Computed values

Within r²SCAN on HSE06 geometries, an Os atom occupying a Mg lattice site in magnesium oxide (charge -1, spin 1/2, about D4h symmetry, nucleus: Mg with 6 O at 2.08 to 2.13 Å, 2.94 Å from the atom with the most spin, mean of 4 alike) is found to have a quadrupole coupling eQVzz/h of ²⁵Mg of -1.19 MHz and a net spin on the atom (in its Voronoi cell) of 0.000 electrons.

Within PBEsol on HSE06 geometries, interstitial H neighboring a Mg atom occupying a B lattice site in c-boron nitride (charge -1, spin 1/2, about C3v symmetry, nucleus: Mg with 1 H at 1.67 Å and 4 N at 1.80 to 1.85 Å, part of the defect, 1.67 Å from the atom with the most spin) (remark: this charge is never the stable one) is found to have a quadrupole coupling eQVzz/h of ²⁵Mg of -11.5 MHz and a net spin on the atom (in its Voronoi cell) of 0.018 electrons.